Simulation summary

## monoclinic HfO2(001) on amorphous SiO2, O atom (bonded to 2 Si at 1.61 to 1.62 Å with an angle of 129°; 4.8 Å from the defect's centre; 6.1 Å into the amorphous SiO2 from the interface) at interstitial H (charge -1; 5.2 Å into the amorphous SiO2 from the interface) in a stack
HSE06 ΔSCF results
remark: atoms' shifts narrowly missed their lab check; one small model of the interface
change in the same atom's O 1s binding energy on introducing the defect: -0.54 eV

## amorphous InGaZnO4 of low density (5.53 g/cm³), O atom (neighbours Ga at 1.82 Å (which has 4 O), Zn at 1.96 Å (4 O), In at 2.05 Å (5 O); 3.49 Å from the defect) at an O vacancy holding one H (charge +1; as H on metal; the missing O was bonded to 1 Ga and 2 Zn; nearest metals Ga at 1.7 Å, Zn at 1.8 Å, Zn at 2.4 Å, Zn at 3.3 Å and Zn at 3.4 Å)
LAK ΔSCF on r2SCAN geometries results
remark: not checked against measurements; a learned potential made the glass; without the cell's charged background, about 0.2 eV higher per unit of positive charge
O 1s core-level binding energy shift relative to the O average in the defect-free film: -0.03 eV

## bare NiAl(110) surface, O atom (bonded to H and C, and to Al of the surface; donating an H bond to O) of intact adsorbed hexafluoroacetylacetone (enol), surface coverage 1.08 nm⁻²
r2SCAN ΔSCF on r2SCAN+rVV10 geometries results
remark: not checked against measurements
core-level O 1s binding-energy shift (relative to O bonded to H and C in gaseous Hhfac, after adding the adsorbate-free surface's work function): -2.43 eV
initial-state part of the O 1s shift (relative to O bonded to H and C in gaseous Hhfac, after adding the adsorbate-free surface's work function): 0.10 eV
final-state (screening) part of the O 1s shift (relative to O bonded to H and C in gaseous Hhfac, after adding the adsorbate-free surface's work function): -2.53 eV

## bare TiN(100) surface, O atom (bonded to C, and to Ti of the surface) of intact adsorbed butanal, surface coverage 0.86 nm⁻²
RPBE ΔSCF on r2SCAN+rVV10 geometries results
remark: not checked against measurements
core-level O 1s binding-energy shift (relative to O bonded to C in gaseous butanal, after adding the adsorbate-free surface's work function): -5.03 eV

## amorphous In-Ga-O with In:Ga = 1:1, O atom (of a hydroxyl; neighbours Ga at 1.91 Å (which has 5 O), Ga at 2.03 Å (5 O), In at 2.63 Å (7 O); H at 0.985 Å; 0.99 Å from the defect) at interstitial H (charge -1; as a hydroxyl; nearest metals Ga at 2.5 Å, Ga at 2.5 Å, Ga at 2.5 Å, In at 2.5 Å and Ga at 3.1 Å)
HSE06 ΔSCF on r2SCAN geometries results
remark: a learned potential made the glass; metals trap two of the electrons, and in HSE06 such forms are almost never as stable as charge +1; includes a lasting rearrangement of the glass; without the cell's charged background, about 0.2 eV higher per unit of positive charge
O 1s core-level binding energy shift relative to the O average in the defect-free film: 1.05 eV

## bilayer of a-HfO2 on top of a-InGaZn4O7, O atom (bonded to 1 H at 0.97 Å, 1 Zn at 1.99 Å and 2 Hf at 2.23 to 2.75 Å; bonded to the added H; 0.1 Å into the amorphous InGaZn4O7 from the interface) at an O vacancy with added 2 H (charge +2; 0.1 Å into the amorphous InGaZn4O7 from the interface) in a stack
HSE06 ΔSCF results
remark: atoms' shifts narrowly missed their lab check; one small model of the interface; includes a wider rearrangement of the stack
O 1s core-electron binding energy shift (ΔCEBE), zeroed at the interior average of the amorphous InGaZn4O7 film without the defect: 1.55 eV

## hydroxylated monoclinic ZrO2(-111), with 4.5 bridging OH per nm², O atom (in C3H5O2; bonded to C, and to Zr of the surface) of reacted EtCOOH (split into C3H5O2 (on Zr) and H (on O)), coverage 0.75 per nm²
r2SCAN ΔSCF on r2SCAN+rVV10 geometries results
remark: not checked against measurements; other products may be lower
core-level O 1s binding-energy shift (relative to O bonded to C in gaseous EtCOOH): -1.90 eV
initial-state part of the O 1s shift (relative to O bonded to C in gaseous EtCOOH): -0.02 eV
final-state (screening) part of the O 1s shift (relative to O bonded to C in gaseous EtCOOH): -1.88 eV

## cubic yttria, vacancy–H defect pair (V(Y)–H(i)), charge -2, on the Y site with 6 O at 2.25 to 2.33 Å, atom: O with 1 H at 0.98 Å and 3 Y at 2.33 to 2.42 Å, 1.0 Å from the defect
PBEsol ΔSCF on r2SCAN geometries results
remark: such values missed their lab check
O 1s XPS chemical shift relative to the defect-free host: 1.36 eV

## amorphous InGaZnO_x (In/Ga/Zn molar ratio 2/3/1), O atom (neighbours Ga at 1.94 Å (which has 5 O), Ga at 1.95 Å (5 O), Ga at 2.15 Å (5 O), In at 2.18 Å (5 O); 2.49 Å from the defect) at an O vacancy (charge 0; the missing O was bonded to 1 In and 2 Ga; nearest metals Ga at 1.5 Å, Ga at 1.5 Å, In at 2.3 Å, Ga at 2.7 Å and Ga at 3.5 Å)
r2SCAN ΔSCF results
remark: not checked against measurements; a learned potential made the glass
O 1s core-level binding energy shift relative to the O average in the defect-free film: 0.18 eV

## (111) surface of iridium with 25% of its fcc hollows occupied by oxygen in a 2×2 superstructure, O atom (bonded to C; O-C 1.17 Å) of intact adsorbed CoCp(CO)2, surface coverage 0.98 nm⁻²
RPBE ΔSCF on r2SCAN+rVV10 geometries results
remark: not checked against measurements; partly dissociated, with a bond stretched by over 18%; at best metastable, as a reacted form is lower; a bond of the surface opens
core-level O 1s binding-energy shift (relative to O bonded to C in gaseous CoCp(CO)2, after adding the adsorbate-free surface's work function): -2.35 eV

## amorphous InGaZnO_x (In/Ga/Zn molar ratio 2/1/2), O atom (neighbours Ga at 1.80 Å (which has 4 O), Zn at 1.91 Å (4 O), Zn at 1.94 Å (4 O); 3.54 Å from the defect) at an O vacancy (charge +2; the missing O was bonded to 1 In and 3 Zn; nearest metals Zn at 1.8 Å, Zn at 2.7 Å, In at 3.1 Å, Zn at 3.5 Å and Ga at 3.6 Å)
HSE06 ΔSCF on r2SCAN geometries results
remark: not checked against measurements; a learned potential made the glass; includes a lasting rearrangement of the glass; without the cell's charged background, about 0.2 eV higher per unit of positive charge
O 1s core-level binding energy shift relative to the O average in the defect-free film: -0.11 eV

## bare MgO(100) surface, O atom (bonded to C, and to Mg of the surface) of intact adsorbed HCOOH, surface coverage 0.71 nm⁻²
HSE06 ΔSCF on r2SCAN+rVV10 geometries results
remark: not checked against measurements; at best metastable, as a reacted form is lower
O 1s binding energy minus that of O bonded to C in gaseous HCOOH: -3.92 eV